Within r²SCAN, N diffusion along the coincidence interface of Ru(0001) with TiN(001) (commensurate 16:11 interface supercell, rotated 4.3°, TiN strained 3.1%/-0.2%) (remark: this method missed its lab check; an idealized interface) is found to have an energy of substitutional N above the most favourable N configuration there of 0.14 eV and a relative energy of interstitial N, referenced to the most stable N state there of 0.00 eV.

N diffusion along the coincidence interface of Cu(111) with N-terminated wurtzite AlN(000-1) (matched at 13:9 surface cells, rotated by 13.9°, AlN strained by -2.2% and -2.2%) was studied in r²SCAN (remark: this method missed its lab check; an idealized interface; the cell's two interfaces act on each other across the thin layer), where its energy of substitutional N above the most favourable N configuration there equals 0.35 eV and its relative energy of interstitial N, referenced to the most stable N state there equals 0.00 eV.

Within r²SCAN, nitrogen interfacial diffusion at the coincidence-lattice interface of Cu(111) against Si₃N₄(0001) in its β phase (commensurate 9:1 interface supercell, rotated 0°, Si₃N₄ strained -0.3%/-0.3%) (remark: this method missed its lab check; an idealized interface) is found to have an energy of substitutional N above the most favourable N configuration there of 0.57 eV and a relative energy of interstitial N, referenced to the most stable N state there of 0.00 eV.

N diffusion along the coincidence interface of Rh(111) with N-terminated wurtzite AlN(000-1) (matched at 4:3 surface cells, rotated by 30°, AlN strained by -0.1% and -0.1%) was studied in r²SCAN (remark: this method missed its lab check; an idealized interface), where its energy of substitutional N above the most favourable N configuration there equals 0.00 eV and its relative energy of interstitial N, referenced to the most stable N state there equals 0.24 eV.

N transport along the (202̄1)/[12̄10] symmetric tilt grain boundary in hexagonal close-packed Ru was studied in RPBE (remark: the same calculation in r2SCAN missed its lab check), where its energy of substitutional N above the most favourable N configuration there equals 1.43 eV and its relative energy of interstitial N, referenced to the most stable N state there equals 0.00 eV.

Within PBEsol, N diffusion along the coincidence interface of Ir(111) with Ti-terminated TiN(111) (matched at 16:13 surface cells, rotated by 13.9°, TiN strained by 0.8% and 0.8%) (remark: the same calculation in r2SCAN missed its lab check; an idealized interface) is found to have an energy of substitutional N above the most favourable N configuration there of 1.14 eV and a relative energy of interstitial N, referenced to the most stable N state there of 0.00 eV.

N diffusion along the coincidence interface of Cu(111) with Ta-terminated trigonal Ta2N(0001) (matched at 13:9 surface cells, rotated by 13.9°, Ta2N strained by -1.2% and -1.2%) was studied in PBEsol (remark: the same calculation in r2SCAN missed its lab check; an idealized interface), where its energy of substitutional N above the most favourable N configuration there equals 0.39 eV.